First-principles data

SiSe$_{2}$ in #72 (at p = 2 GPa) was studied in LAK, where its absorption edge at α = 10 μm⁻¹ equals 3.620 eV, its reflectance R at λ = 589 nm equals 18.62 %, its n at 589 nm equals 2.518, its 589 nm extinction coefficient equals 0.000, its n at 193 nm equals 2.996 and its 193 nm extinction coefficient equals 1.583.

Within GGA-PBEsol, ordered Mg$_{0.8}$Zn$_{0.2}$S in #166 (in the Mg$_{4}$ZnSe$_{5}$ lattice) is found to have an absorption edge at α = 10 μm⁻¹ of 3.056 eV, a reflectance R at λ = 589 nm of 24.04 %, a n at 589 nm of 2.924, a 589 nm extinction coefficient of 0.017, a n at 193 nm of 2.251 and a 193 nm extinction coefficient of 1.705.

Within TASK, Al$_{2}$SeSCl$_{2}$ in #6 (+2.4% axial strain along [010] at fixed cross-section) is found to have an absorption edge at α = 10 μm⁻¹ of 6.097 eV, a reflectance R at λ = 589 nm of 8.755 %, a n at 589 nm of 1.841, a 589 nm extinction coefficient of 0.000, a n at 193 nm of 2.541 and a 193 nm extinction coefficient of 0.217.

Within rev-vdW-DF2, CdSnSSe in #186 is found to have an absorption edge at α = 10 μm⁻¹ of 1.568 eV, a reflectance R at λ = 589 nm of 29.27 %, a n at 589 nm of 3.122, a 589 nm extinction coefficient of 0.816, a n at 193 nm of 1.479 and a 193 nm extinction coefficient of 2.052.

wurtzstannite Cu$_{2}$ZnSiSe$_{4}$ (at p = 0.5 GPa) was studied in GGA-PBEsol, where its absorption edge at α = 10 μm⁻¹ equals 2.221 eV, its reflectance R at λ = 589 nm equals 32.01 %, its n at 589 nm equals 3.565, its 589 nm extinction coefficient equals 0.367, its n at 193 nm equals 1.974 and its 193 nm extinction coefficient equals 2.162.

HfPtS$_{3}$Te in #156 (+4.5% axial strain along [0001] at fixed cross-section) was studied in r2SCAN+rVV10, where its absorption edge at α = 10 μm⁻¹ equals 1.480 eV, its reflectance R at λ = 589 nm equals 35.60 %, its n at 589 nm equals 3.399, its 589 nm extinction coefficient equals 1.327, its n at 193 nm equals 2.347 and its 193 nm extinction coefficient equals 1.975.

Sn3P4 in P-43m (-0.8% biaxial strain in the (111) plane) was studied in r²SCAN, where its absorption edge at α = 10 μm⁻¹ equals 1.823 eV, its reflectance R at λ = 589 nm equals 41.23 %, its n at 589 nm equals 4.402, its 589 nm extinction coefficient equals 0.881, its n at 193 nm equals 1.285 and its 193 nm extinction coefficient equals 2.580.

SiH$_{4}$ in #15 (at p = 6 GPa) was studied in rev-vdW-DF2, where its absorption edge at α = 10 μm⁻¹ equals 5.852 eV, its reflectance R at λ = 589 nm equals 11.48 %, its n at 589 nm equals 2.025, its 589 nm extinction coefficient equals 0.000, its n at 193 nm equals 3.469 and its 193 nm extinction coefficient equals 0.949.

Cd$_{3}$S$_{2}$Se in #186 (at p = 2 GPa) was studied in GGA-PBEsol, where its absorption edge at α = 10 μm⁻¹ equals 2.665 eV, its reflectance R at λ = 589 nm equals 22.11 %, its n at 589 nm equals 2.740, its 589 nm extinction coefficient equals 0.290, its n at 193 nm equals 2.417 and its 193 nm extinction coefficient equals 1.927.

Within HSE, Cu2InAlSe4 in Fmm2 is found to have an absorption edge at α = 10 μm⁻¹ of 2.410 eV, a reflectance R at λ = 589 nm of 24.14 %, a n at 589 nm of 2.907, a 589 nm extinction coefficient of 0.255, a n at 193 nm of 2.296 and a 193 nm extinction coefficient of 1.475.

Within GGA-PBEsol, Sc$_{2}$AlNbO$_{7}$ in #12 (ordered C2/m structure with 0% unlike-atom pairs) is found to have an absorption edge at α = 10 μm⁻¹ of 4.154 eV, a reflectance R at λ = 589 nm of 13.55 %, a n at 589 nm of 2.164, a 589 nm extinction coefficient of 0.035, a n at 193 nm of 2.310 and a 193 nm extinction coefficient of 1.059.

Ga5H9 in I4mm (at 2 GPa) was studied in GW (G0W0@PBEsol), where its absorption edge at α = 10 μm⁻¹ equals 4.015 eV, its reflectance R at λ = 589 nm equals 15.18 %, its n at 589 nm equals 2.276, its 589 nm extinction coefficient equals 0.000, its n at 193 nm equals 1.853 and its 193 nm extinction coefficient equals 1.671.